{"formula": "AlB2-type titanium diboride", "case": "isolated Cu solute atom", "xc": "PBEsol", "enthalpy of solution of Cu [eV]": 1.92, "enthalpy of solution of Cu at saturation [eV]": 1.92, "volume change per Cu solute atom [Å^3]": 0.3, "heat of solution at saturation minus that from the element [eV]": 0.00}
{"formula": "C3 Ta2 W1", "sg": "P-6m2, no. 187", "case": "isolated Cu solute atom", "xc": "r2SCAN", "enthalpy of solution of Cu [eV]": 3.04, "enthalpy of solution of Cu at saturation [eV]": 3.04, "volume change per Cu solute atom [Å^3]": -1.5, "heat of solution at saturation minus that from the element [eV]": 0.00}
{"formula": "ZnZr4N3", "sg": "P63/mmc", "case": "dilute Cu solute", "xc": "r2SCAN", "enthalpy of solution of Cu [eV]": 0.20, "enthalpy of solution of Cu at saturation [eV]": 0.36, "volume change per Cu solute atom [Å^3]": -2.3, "heat of solution at saturation minus that from the element [eV]": 0.16}
{"formula": "C3 Hf1 Nb2", "sg": "P-3m1, no. 164", "case": "isolated Cu solute atom", "xc": "r2SCAN", "enthalpy of solution of Cu [eV]": 2.52, "enthalpy of solution of Cu at saturation [eV]": 2.52, "volume change per Cu solute atom [Å^3]": 8.6, "heat of solution at saturation minus that from the element [eV]": 0.00}